Simulation summary

DFT-r2SCAN run on PdTa₂S₆, atomically thin sheet finished: density of electronic states g(E) within roughly 0.2 eV on either side of the Fermi level = 0.138 states/eV per atom
DFT-PBEsol run on AgAl3 in P4/mmm, on the lattice of CuAl3 finished: density of electronic states g(E) within roughly 0.2 eV on either side of the Fermi level = 0.310 states/eV per atom, average Fermi velocity = 10.85 10⁵ m/s
DFT-PBE run on Na2MnNiO4 in I-4m2, -1.6% biaxial strain in the (100) plane finished: density of electronic states g(E) within roughly 0.2 eV on either side of the Fermi level = 0.260 states/eV per atom, spin polarisation near the Fermi level = 25.35 %, largest single-site spin moment (m_max) = 3.336 μB
DFT-PBEsol run on VTiO₄, atomically thin sheet finished: density of electronic states g(E) within roughly 0.2 eV on either side of the Fermi level = 0.562 states/eV per atom, spin polarisation near the Fermi level = 99.81 %, largest single-site spin moment (m_max) = 0.931 μB
rev-vdW-DF2 run on PbSi4C4Sn in P3m1, +0.8% biaxial strain in the (0001) plane finished: density of electronic states g(E) within roughly 0.2 eV on either side of the Fermi level = 0.185 states/eV per atom, strain energy = 1.920 meV per atom, average in-plane stress (tensile positive) = 2.623 GPa
DFT (LDA) run on Ni₂PdCo₂ in R3̄m, +2% (0001) biaxial strain finished: density of electronic states g(E) within roughly 0.2 eV on either side of the Fermi level = 1.303 states/eV per atom, spin polarisation near the Fermi level = -74.42 %, largest single-site spin moment (m_max) = 1.824 μB
optB88-vdW run on InCuOS in R3m finished: density of electronic states g(E) within roughly 0.2 eV on either side of the Fermi level = 0.247 states/eV per atom, average Fermi velocity = 3.432 10⁵ m/s
DFT (LDA) run on AgAuCuBi in P3m1, on the lattice of AgAuCuSn finished: density of electronic states g(E) within roughly 0.2 eV on either side of the Fermi level = 0.318 states/eV per atom
DFT-PBE run on TiYO₃ in Pm3̄m finished: density of electronic states g(E) within roughly 0.2 eV on either side of the Fermi level = 0.393 states/eV per atom, VRH shear modulus G = 57.43 GPa, modulus of elasticity (Hill average) = 156.4 GPa, second-order elastic constant C11 = 337.8 GPa, second-order elastic constant C12 = 114.5 GPa, second-order elastic constant C44 = 35.55 GPa
DFT-r2SCAN run on Co₂IrTa in P4/mmm, applied [110]–[001] shear of +1.12% finished: density of electronic states g(E) within roughly 0.2 eV on either side of the Fermi level = 0.632 states/eV per atom, average Fermi velocity = 3.402 10⁵ m/s, strain energy = 1.007 meV per atom, shear component of the stress tensor = 2.252 GPa
DFT-PBE run on NiPtSi₂ in Pmn2₁ finished: density of electronic states g(E) within roughly 0.2 eV on either side of the Fermi level = 0.270 states/eV per atom
DFT-PBE run on Co3NiGe4 in R3, -1.6% biaxial strain in the (0001) plane (remark: doubtful: the k-mesh, or the interpolation on it, may be too coarse) finished: density of electronic states g(E) within roughly 0.2 eV on either side of the Fermi level = 0.437 states/eV per atom
revPBE run on CoPd₅Si₂Ge in Amm2 finished: density of electronic states g(E) within roughly 0.2 eV on either side of the Fermi level = 0.446 states/eV per atom
DFT-r2SCAN run on NiMo₃Ti₂ in Cm finished: density of electronic states g(E) within roughly 0.2 eV on either side of the Fermi level = 1.095 states/eV per atom
optB86b-vdW run on WNbSSe₃ in P3m1, +2% (0001) biaxial strain finished: density of electronic states g(E) within roughly 0.2 eV on either side of the Fermi level = 0.502 states/eV per atom
DFT-PBE run on rock-salt titanium nitride, +1.5% (001) biaxial strain finished: density of electronic states g(E) within roughly 0.2 eV on either side of the Fermi level = 0.440 states/eV per atom, average Fermi velocity = 6.827 10⁵ m/s, strain energy = 8.438 meV per atom, average in-plane stress (tensile positive) = 9.107 GPa